* α-cristobalite SiO2(101) slab with single (Q3) silanols at a coverage of 4.9 nm⁻², C atom (in C7H12HfN; bonded to H, 2 C and Hf; one of 5 alike) of the adsorbed product of the step O-Hf(C5H5)(NMe2)2* + H2 → O-HfH(C5H5)(NMe2)* + HNMe2 (earlier: HfCp(NMe2)3 binds at O-H and loses NMe2 as HNMe2), 0.61 nm⁻² coverage: PBEsol ΔSCF on r²SCAN+rVV10 geometries (remark: its lab check passed, but had no case like this; the product may have lower forms) C 1s XPS binding energy referred to the vacuum level of the surface before adsorption and calibrated to a single measured peak 290.34 eV
* gaseous Sb4, name: tetraantimony: B2GP-PLYP-D3(BJ)//ωB97X-D3(BJ) (remark: not checked against measurements) IP_vert 8.00 eV, IP_ad 7.60 eV, adiabatic EA 0.70 eV
* O-deficient orthorhombic Pca2_1 Hf0.5Zr0.5O2 with uncompensated vacancies on 3.12% of the O sites, single-domain (001) epitaxial film at +2% in-plane biaxial strain, single Hf16Zr16O62 SQS, 1 ∥ long axis, 3 ∥ polarization defined relative to the fluorite phase: r²SCAN (remark: not checked against measurements) effective piezoelectric coefficient d33,f of a clamped film along the film normal -7.27 pm/V
* clean NiAl(110), C atom (bonded to O and W, and to Ni of the surface; one of 2 alike) of intact adsorbed W(CO)6, 1.08 nm⁻² coverage: r²SCAN+rVV10 (remark: at best metastable, as a reacted form is lower) internuclear distance of the carbon-oxygen bond 1.24 Å, internuclear distance of the carbon-tungsten bond 2.20 Å, interatomic distance of the C-Ni bond (adsorbate to substrate) 1.82 Å, perpendicular height above the outermost heavy atom of the adsorbate-free substrate 1.6 Å
* isolated Ir adatom at an Zn-alloyed A-type step edge on Ir(111) (Zn in alternate edge sites): RPBE (remark: the same calculation in r2SCAN+rVV10 missed its lab check on metal adatoms; the adatom is metastable, as it's lower once it enters or rearranges the surface; the added element's arrangement is assumed) E_ads at the step foot (vs. free atom, negative = bound) -6.017 eV
* reaction Mo((CH3)3CN)(N(CH3)2)* → Mo(N(CH3)2)* + (CH3)3CN* on Si-terminated Mo5Si3(110): harmonic transition-state theory on r²SCAN+rVV10//rev-vdW-DF2 (remark: the same calculation in rev-vdW-DF2 missed its lab check on barriers; a ligand is bound by another atom than usual; no saddle was found on the path) log10 k_fwd (s⁻¹) at 200 °C 9.7, log10 k_fwd (s⁻¹) at 300 °C 10.8, log10 k_fwd (s⁻¹) at 400 °C 11.5
* amorphous Si3N4 surface with 4.3 NH2 nm⁻² and 4.3 NH nm⁻², reaction [C4H10N]H* + RuO4 → [C4H10N]ORuO2(OH)* at a full inhibitor layer of butylamine (bound by BuNH2 → C4H11N*; 1.7 per nm²), less one molecule per cell,, 1.16 nm² surface unit cell, gas-phase pressure of 10 Pa: transition-state theory on HSE06-D3(BJ)//r²SCAN+rVV10 (remark: not checked against measurements; a higher saddle may lie on the way; a lower path may exist; an unconfirmed saddle; its edge-sharing tetrahedra may be unusually reactive; one patch of a glass that a learned potential made; the adsorbed precursor is ionized, so this holds only at about one per cell; the slab has a lower form; with estimated vibrations) log10 of the site-normalised net rate (s⁻¹) at 150 °C, parallel reactions not considered -0.5, log10 of the site-normalised net rate (s⁻¹) at 250 °C, parallel reactions not considered -0.4, log10 of the site-normalised net rate (s⁻¹) at 350 °C, parallel reactions not considered -0.4
* the gas-phase dissociative electron attachment e⁻ + GaMe2(SiH3) → GaMe(SiH3) + CH3⁻: CCSD(T)//ωB97X-D3(BJ) (remark: not checked against measurements) reaction threshold energy from thermochemistry at 0 K 3.11 eV
* La on Al's site in a stack of amorphous Al2O3 between Ru(0001) electrodes, 2.8 Å from the electrode's outer plane at interface 1, at a site bonded to 3 O + 2 Ru, 10.5×10¹³ per cm²: HSE06 (remark: one site in one model; the defect moves or rebonds away from this site; includes another atom's leaving its site; another form of the defect shifts it differently; run without spin; only its sign was checked against measurements) electron injection barrier shift (positive = EWF increase) 0.01 eV
* gas-phase reaction MgCl(OMe) → MgCl + OMe: PBE0-D3(BJ) (remark: not checked against measurements) bond dissociation enthalpy, ΔH_298 361.3 kJ mol⁻¹, ΔS(298 K, 1 bar) for the reaction 151 J/(mol K)
* Cu (111), bare, bis(ethylcyclopentadienyl)ruthenium adsorbed on a full inhibitor layer of benzotriazole (bound by benzotriazole → C6H4N3* + ½ H2; 4.7 per nm²), less one molecule per cell,, supercell area of 1.48 nm²: r²SCAN+rVV10 minimum Ru(molecule)–H(inhibitor) distance 3.04 Å, vertical distance of the precursor's Ru above the undisturbed layer's highest heavy atom 2.7 Å, q_Bader of the adsorbed molecule 0.01 e
* gaseous SeH(SiMe3), name: hydrido(trimethylsilyl)selenium: PBE0-D3(BJ)//ωB97X-D3(BJ) (remark: not checked against measurements) IP_vert 8.67 eV, IP_ad 8.43 eV
* gaseous Hf(NMe2)2(OH)2: PBE0-D3(BJ) electric dipole moment 0.25 D, energy of the highest-lying occupied molecular orbital -5.83 eV, computed HOMO-LUMO energy gap 5.46 eV, zero-point energy (ZPE) 491.8 kJ mol⁻¹, standard absolute molar entropy, 298 K 530 J/(mol K), harmonic vibrational frequency of the most intense IR band 2968 cm⁻¹
* transformation of HF plus Si(GeH3)(OSiH3)3 into SiF(OSiH3)3 plus GeH4 under aqueous conditions, purely implicit solvation in pure water, undissociated molecules at 1 M: PBE0-D3(BJ)/SMD//B3LYP-D4 (remark: checked against only a few measurements; the continuum hydrates HF too weakly) reaction Gibbs energy ΔrG at 25 °C -125.6 kJ mol⁻¹
* clean RuAl(110), surface Ru atom (bonded to 6 Al and 4 Ru, and to N of the adsorbate; 0.2 Å above the adsorbate-free surface's top heavy atom) beside intact adsorbed HNEtMe, 1.00 nm⁻² coverage: r²SCAN ΔSCF on r²SCAN+rVV10 geometries (remark: its lab check passed, but had no case like this; its calibration, in a metal, may not carry over) Ru 3d5/2 BE (vs. EF, one-point calibration to experiment) 278.87 eV
* monoclinic HfO2(010) sandwiched between Mo(110) electrodes with 5.6 additional O atoms/nm², O atom (bonded to 4 Hf at 2.12 to 2.31 Å; 4.3 Å into the monoclinic HfO2(010) from the electrode's outer plane) in a stack: LAK ΔSCF on r²SCAN geometries (remark: atoms' shifts narrowly missed their lab check; one small model of the interface; the oxide's binding energies are probably too high) O 1s BE (vs. EF, calibrated to one measured line) 531.33 eV